According to PBEsol, (111)-oriented silicon with 66.7% I and 33.3% H surface coverage at −0.5% strain has a grafting energy of -0.435 eV per site.